Calculated properties

HfxV1−xO2 (x = 0.875) (space group P2_1/c), random substitutional alloy; r2SCAN; mean sizes of spin moments in atomic spheres (V) 0.82 μB
Ni2Si0.75Fe0.25O4 (space group Fd-3m), random alloy; r2SCAN+U; mean sizes of spin moments in atomic spheres (Ni) 1.61 μB; mean sizes of spin moments in atomic spheres (Fe) 3.71 μB; mean sizes of spin moments in atomic spheres (O) 0.10 μB